{"formula": "nickel telluride Ni₃Te", "sg": "Cmcm, No. 63", "xc": "r2SCAN", "elastic shear modulus [GPa]": 34, "modulus of elasticity in tension [GPa]": 95}
{"formula": "NbNi₄IrCuTe₂", "sg": "I4̄m2, No. 119", "xc": "r2SCAN", "bulk modulus B [GPa]": 119}